With r²SCAN, we obtain for neutral V_{In} (next to 4 P) in Al2AsIn2P3 (R3m) (32-atom cell) (remark: doubtful: the moment doesn't fit the electron count, so bands are partly filled on this k-mesh) a total magnetization of the cell of 1.138 μB and a maximum spin magnetic moment on a single atom of 0.340 μB.
With MACE-MPA-0 (machine-learned potential), we obtain for the (110) surface of InSn (P4/mmm) (11.7 Å film) a surface energy per unit area of 0.34 J m⁻².
Calculations on an atomically thin sheet of GeSb2Se4 (R3m) (1 layer) with r2SCAN+rVV10 yield a computed bandgap of 0.26 eV.
With r²SCAN, we obtain for Ta_{Nb} in NbSi2 (P3_112) (1 in 9) (remark: doubtful: it includes the strain energy of another functional's geometry) a substitution energy E_sub of 0.22 eV.
Calculations on the (001) surface of LiFeO2 (I41/amd) (4.1 Å film) with PBEsol yield a surface energy per unit area of 0.74 J m⁻².
Calculations on beta-LiPb (Pm-3m) with PBEsol yield a lattice constant a of 3.507 Å, a theoretical density of 8.245 g cm⁻³, an average nearest-neighbor distance of 3.037 Å and a minimum nearest-neighbour distance of 3.037 Å. When it is measured, a = 3.561 Å (B2).
Calculations on Li2VWO4 (P-1) with r²SCAN yield a computed bandgap of 0.00 eV.
With PBEsol, we obtain for a zincblende ClCu(110) slab (F-43m) (7.5 Å film) an average nearest-neighbor distance of 2.244 Å, a separation of the film's two opposite outermost atomic planes of 6.096 Å and a minimum nearest-neighbour distance of 2.237 Å.
Calculations on BaO12SrTe4 (Amm2) with HSE06 (remark: doubtful: it includes the strain energy of another functional's geometry) yield an energy relative to the composition-weighted average of BaTe2O6 and SrTe2O6 in their Cmcm forms of 1.425 meV per atom.
With SevenNet-l3i5 (machine-learned potential), we obtain for AlInN5ScY2 (Imm2) (remark: doubtful: the cell and its end members may not have kept one structure) an energy relative to the composition-weighted average of Sc3InAlN5 and Y3InAlN5 in their Imm2 forms of 8.21 meV per atom.
With LDA, we obtain for a CMoTi(11-20) slab (P3m1) (4.5 Å film) (remark: doubtful: it includes the strain energy of another functional's geometry) a surface energy per unit area of 3.32 J m⁻².
Calculations on a monoclinic HfO2(010) slab (10.4 Å film) with HSE06@PBE yield a computed bandgap of 3.32 eV. As measured, bulk HfO2 (monoclinic, P21/c) has a band gap of 5.8 eV.
Calculations on a Hg2Na(10-10) slab (P6/mmm) (9.0 Å film) with PBE yield an average nearest-neighbor distance of 3.171 Å, a separation of the film's two opposite outermost atomic planes of 7.889 Å and a minimum nearest-neighbour distance of 3.064 Å.
With PBE, we obtain for Sb substituting for Sn in Pt6GaSn (P4/mmm) (1 in 4) a substitution energy E_sub of 0.59 eV.
With PBEsol, we obtain for In_{Si} (site 1 of 2) in HfO8Si2Sn (I-4m2) (25% In) a total magnetization of the cell of 0.962 μB and a maximum spin magnetic moment on a single atom of 0.099 μB.
With vdW-DF-cx, we obtain for Al2GaInP4 (Cm) a computed direct band gap of 1.710 eV.